DFT results

Crystal & Method & Stretched Ti-N bond length in the TS geometry (bond breaking) [Å] & abs(ν$_{imag}$) at the TS, rigid slab [cm-1] & net adsorbate charge at the transition state from Bader analysis [e] & ZPE correction to E$_{a}$,fwd [eV] \\
\hline
reaction Ti(N(CH3)2)N* → TiN* + N(CH3)2* on N/Ti-terminated TiN(100) & rev-vdW-DF2 & 2.96 & 133 & -0.55 & -0.04 \\